Hg2 Mg1 Se2 Te1 (Imm2)
functional: r²SCAN
mean atomic volume: 31 Å3/atom

Ga4 Ta2 Zr1 (I4/mmm)
functional: MACE-MPA-0 (machine-learned potential)
mean atomic volume: 17 Å3/atom

Al1 Cu1 S1 Te1 (Cc), +3% isotropic strain within the (001) plane
functional: GGA-PBEsol
mean atomic volume: 22 Å3/atom

Mg2Be3S4Se (Imm2)
functional: GGA-PBEsol
mean atomic volume: 18 Å3/atom